DFT results

compound; space group; system; method; z component of the instantaneous local moment in frontier-band DMFT [μB]
CuBeO2; P4_2/mmc, No. 131; bands: r2scan, kelvin: 600; r²SCAN+DMFT on the frontier bands at 600 K; 1